Computed values

C-N bond scission in adsorbed CN to give C* + N* on Al/Sc-terminated Al<sub>3</sub>Sc(111) by harmonic transition-state theory on optB88-vdW//rev-vdW-DF2 (remark: the same calculation in rev-vdW-DF2 missed its lab check on barriers; the surface itself rearranges) => log10(k<sub>f</sub>/s⁻¹) at 200 °C 5.9, log10(k<sub>f</sub>/s⁻¹) at 300 °C 7.1, log10(k<sub>f</sub>/s⁻¹) at 400 °C 8.0
gaseous NF3⁺, doublet, cation of: nitrogen trifluoride by ωB97X-D3(BJ) => harmonic frequency 1 of 6 (lowest to highest) 539 1/cm, harmonic frequency 2 of 6 (lowest to highest) 541 1/cm, harmonic frequency 3 of 6 (lowest to highest) 675 1/cm, harmonic frequency 4 of 6 (lowest to highest) 1034 1/cm, harmonic frequency 5 of 6 (lowest to highest) 1304 1/cm, harmonic frequency 6 of 6 (lowest to highest) 1305 1/cm
am-Ga<sub>2</sub>O<sub>3</sub>, O atom (bonded to 3 Ga; 3.45 Å from the defect) (the higher in coupling of 2 such) at an O vacancy holding one H (charge -1; as H on metal; the missing O was bonded to 4 Ga; nearest metals Ga at 1.2 Å, Ga at 1.5 Å, Ga at 3.2 Å, Ga at 3.4 Å and Ga at 3.4 Å) by DFT (r2SCAN) (remark: such values missed their lab check; a learned potential made the glass; metals trap two of the electrons, and in HSE06 such forms are almost never as stable as charge +1) => ¹⁷O NMR quadrupolar coupling parameter C_Q 4.86 MHz, quadrupolar asymmetry 0.52
[Co(NH<sub>3</sub>)<sub>5</sub>(OH)]²⁺ complex in water, octahedral, spin multiplicity 1 by ωB97M-V/SMD//B3LYP-D4 with no outer waters => Co IAO atomic charge 1.33 e, IAO group charge q(NH₃), mean per ammine ligand 0.26 e, q<sub>IAO</sub>(OH ligand) -0.63 e, IAO partial charge of the most positively charged hydrogen atom 0.368 e
single gas-phase pair of neutral Al and Pd atoms, for the lowest-energy unrestricted determinant found by scalar-relativistic r2SCAN => N↑ − N↓ at 0.2 Å separation 1, N↑ − N↓ at 0.25 Å separation 1, N↑ − N↓ at 0.3 Å separation 1, N↑ − N↓ at 0.35 Å separation 3, N↑ − N↓ at 0.4 Å separation 3, N↑ − N↓ at 0.45 Å separation 3
HfCl<sub>4</sub> on the fluorinated (111) surface of bixbyite In<sub>2</sub>O<sub>3</sub> carrying 3.4 bridging F atoms per nm², adsorbed as the whole molecule, 0.56 per square nanometre by r2SCAN+rVV10 (remark: not checked against measurements; a bond of the surface opens) => energy of adsorption, negative when adsorption is favorable -2.79 eV
Mg5Hg3 (P63/mcm), r2SCAN structure by DFT-PBEsol => a-axis ρ₀λ figure of merit in the constant-mean-free-path approximation 16.8 ×10⁻¹⁶ Ω m², ρ₀λ product along c (constant mean free path approximation) 14.3 ×10⁻¹⁶ Ω m², resistivity scaling figure of merit ρλ (constant-λ approximation, from orientation-averaged σ) 15.9 ×10⁻¹⁶ Ω m²
single gas-phase pair of neutral Al and P atoms, lowest electronic state found, classical scattering, repulsive part of the potential, vs. center-of-mass energy by scalar-relativistic MP2 (remark: not checked against measurements) => cross section for momentum transfer at an energy of 100 eV 2.72 Å², cross section for momentum transfer at an energy of 300 eV 1.45 Å², cross section for momentum transfer at an energy of 1000 eV 0.674 Å², cross section for momentum transfer at an energy of 3000 eV 0.267 Å²